An O atom (bonded to 3 In and 2 Zn; 3.43 Å from the defect) at an O vacancy holding two H (charge +2; as one H on metal and a hydroxyl; the missing O was bonded to 2 In and 2 Zn; nearest metals Zn at 2.0 Å, In at 2.1 Å, In at 2.6 Å, Zn at 3.0 Å and Zn at 3.0 Å) in amorphous In-Zn oxide (In:Zn = 1:2) was studied in LAK on r2SCAN geometries (remark: such values missed their lab check; a learned potential made the glass), where its quadrupole coupling C_Q of ¹⁷O equals -1.60 MHz.

Within scalar-relativistic Hartree-Fock, an isolated neutral V–As atom pair (lowest-lying state found, measured from the free-atom dissociation limit) (remark: not checked against measurements) is found to have an interaction energy (0.6 Å apart) of 701.3 eV, an interaction energy (0.7 Å apart) of 425.3 eV, an interaction energy (0.8 Å apart) of 271.7 eV, an interaction energy (0.9 Å apart) of 176.2 eV, an interaction energy (1 Å apart) of 113.1 eV and an interaction energy (1.1 Å apart) of 72.92 eV.